Simulation summary

| Crystal | Symmetry | Case | Theory | Remark | Result |
|---|---|---|---|---|---|
| Ta2WCN2 | #156 | - | r2SCAN meta-GGA | - | E_form -0.89 eV per atom |
| ZnBeTe2 | #122 | - | HSE06 hybrid DFT | - | computed minimum vertical gap between the valence and conduction bands 2.87 eV |
| Mg2InGa4(100) | #139 | - | r2SCAN meta-GGA | - | surface energy γ 0.78 J/m2 |
| GdTaO3 | #38 | - | HSE06, on the structure from r2SCAN, of the electrons alone, at long wavelengths | - | HSE06 birefringence 0.716; n (HSE06) 2.514 |
| LiGeN(02-21) | #160 | - | r2SCAN+rVV10 | may be polar | surface energy γ 1.11 J/m2 |
| ordered In0.8Ga0.2N | #4 | - | r2SCAN with the gap of HSE06, with independent particles | - | film k at 193 nm 1.23; Re(ñ) of the film at 193 nm 2.24 |
| LaY2C4(112) | #12 | - | r2SCAN+rVV10 | - | surface energy γ 0.92 J/m2 |
| VMo8Fe | R3m | - | r2SCAN meta-GGA | - | magnetic moment per atom 0.22 Bohr magnetons per atom |
| CsTlZrTe3 | #14 | temperature: 300 | Boltzmann equation in PET-MAD, on a structure that the potential relaxed and DFT didn't | - | proportion of lattice thermal conductivity due to interband phonon tunnelling at room temperature (Boltzmann transport, machine-learned interatomic potential) 30.43 %; relative contribution of four-phonon processes to the scattering of heat-carrying modes at room temperature, from the Boltzmann transport equation with a machine-learned potential 13.9 %; phonon mean-free-path at a normalised accumulated thermal conductivity of 0.5 at room temperature (Peierls–Boltzmann equation, ML interatomic potential) 4.8 nm; 300 K lattice thermal conductivity (LTC) along a from the Peierls–Boltzmann equation using a machine-learned potential 0.20 W m-1 K-1; bb component of the lattice thermal conductivity tensor at room temperature (BTE with MLIP force constants) 0.15 W m-1 K-1; lattice contribution to the c-axis thermal conductivity at room temperature from Boltzmann transport theory with a machine learning potential (MLP) 0.60 W m-1 K-1 |
| SrAg6Al4Ge2O12 | #8 | - | r2SCAN meta-GGA | - | magnetic moment per atom 0.00 Bohr magnetons per atom |
| Li2Rh3As | #129 | - | r2SCAN meta-GGA | - | magnetic moment per atom 0.00 Bohr magnetons per atom |
| Cs2Te2S | #9 | - | r2SCAN+rVV10 | - | G 8 GPa; Young's modulus (Y) 20 GPa |
| lanthanum orthotantalate | #15 | - | r2SCAN, of the electrons alone, at long wavelengths | - | double refraction 0.102; index of refraction 2.076 |
| Ti3NbN4 | I4/mmm | spin-orbit: if heavy | isotropic Eliashberg theory in r2SCAN | - | isotropic Eliashberg T_c 22.2 K |
| LaAcAl2O6 | Fm-3m | - | DD-r2SCANH with spin-orbit coupling | - | computed band-gap energy 6.03 eV |
| BiAsO3 | #34 | - | r2SCAN+D4 | - | magnetic moment per atom 0.00 Bohr magnetons per atom |